Computed values

Compound; Symmetry; System; Functional; Remark; Result
ZrSnS2Se2; Cm; -1.5% biaxial strain in the (010) plane; GGA-PBEsol; -; cell volume per atom 24 Å³/atom
2H-MoTe2; P63/mmc; +1.5% biaxial strain in the (11-20) plane; SCAN; doubtful; effective mass of electrons 0.54 m_e
orthorhombic Pb3CdTe4; Amm2; -; r2SCAN+rVV10; -; effective mass of electrons 0.35 m_e
tetragonal Co2PtPd; P4/nmm; -; r²SCAN; without LO-TO splitting; maximum zone-center phonon frequency (no LO-TO splitting) 259 1/cm
Cr4TiC5; R-3m; -; GGA-PBEsol; -; total magnetic moment per atom 0.4 μB/atom
C38H40Cl6N6O2S2; P-1; at 0.5 GPa; mBEEF; doubtful; effective mass of electrons 1.12 m_e
hexagonal Pt2Si3; P63/mmc; uniaxial strain ε = -0.5% along [11-20]; AM05; -; D(E) averaged from about 0.2 eV below to about 0.2 eV above E_F 0.293 states/eV per atom
CrFe5Zn2; I4/mmm; -; PET-OMat-S (machine-learned potential); -; "G_Hill 52.30 GPa; modulus of elasticity (Hill average) 133.1 GPa; elastic stiffness c11 135.1 GPa; elastic stiffness c12 102.0 GPa; elastic stiffness c13 76.77 GPa; elastic stiffness c33 111.8 GPa"
trigonal Mo6PtNi2; P-3m1; -; EAM (force field); -; "elastic stiffness c44 27.19 GPa; VRH Poisson's ratio 0.380; speed of sound (longitudinal, polycrystalline) 3.724 km/s; isotropic aggregate V_S 1.638 km/s; θ_D from elastic constants 220.2 K"
tetragonal LaRuVSi2; I-4m2; -; PET-OMat-S (machine-learned potential); -; ΔH_f -0.6 eV per atom
orthorhombic Os2Fe4GaSn; Amm2; -; MACE-MPA-0 (machine-learned potential); -; cell volume per atom 14 Å³/atom
rhombohedral Pr2PdZnO6; R-3; -; PBEsol+SOC; -; "largest atomic spin magnetic moment 1.707 Bohr magnetons; magnitude of the largest atomic orbital magnetic moment 1.244 Bohr magnetons"
K2SnH5F; I4mm; -; r²SCAN; -; "strong-absorption onset (α = 10 μm⁻¹) 4.991 eV; R at 589 nm 7.554 %; refractive index at a wavelength of 589 nm 1.758; imaginary refractive index (589 nm) 0.000; refractive index at a wavelength of 193 nm 2.136; imaginary refractive index (193 nm) 0.902"
CsMnBr3; P63/mmc; +1% biaxial strain in the (0001) plane; HSE; not the ground state; total magnetic moment per atom 1.0 μB/atom
tetragonal NiAu4; I4/mmm; -; rVV10; doubtful: it includes the strain energy of another functional's geometry; ΔH_f 0.1 eV per atom
monoclinic Sr2CuAuO4; C2/m; -; r²SCAN; doubtful: two programs disagree under PBEsol; effective mass of electrons 1.58 m_e
monoclinic CoNiCu3Al5; Cm; -; GGA-PBEsol; -; calculated electronic band gap 0.0 eV
orthorhombic PtCu3; Pmm2; -; AM05; -; cell volume per atom 12 Å³/atom
triclinic SnPTe3; P-1; -; WC; doubtful: it includes the strain energy of another functional's geometry; configurational energy (P21/m ordering taken as zero) 42.18 meV per atom
monoclinic SnMoSe4; Cm; P = 8 GPa; SCAN; -; D(E) averaged from about 0.2 eV below to about 0.2 eV above E_F 0.333 states/eV per atom
C12H10Cl2ZnN2O4; P-1; -; SevenNet-l3i5+D3(BJ) (machine-learned potential); -; "G_Hill 7.99 GPa; modulus of elasticity (Hill average) 21.57 GPa; VRH Poisson's ratio 0.349"
orthorhombic In3GaAs2Sb2; Pmm2; -; GGA-PBEsol; -; ΔH_f -0.1 eV per atom
tetragonal TaCo2Al5; I4/mmm; -; TM; -; "R at 589 nm 55.41 %; refractive index at a wavelength of 589 nm 3.722; imaginary refractive index (589 nm) 3.330; refractive index at a wavelength of 193 nm 1.594; imaginary refractive index (193 nm) 2.674"
Cu2BrI; -; free-standing 2D crystal; HSEsol; -; calculated electronic band gap 2.9 eV